Simulation summary

Formula & Theory & Remark & Standard deviation among sites of the filled Kohn-Sham level of hydrogen, charge state -1 [eV] \\
\hline
H interstitial in amorphous In-Si-O (In:Si = 14:1) & HISS & a learned potential made the glass; leaves out levels buried in the valence band & 0.22 \\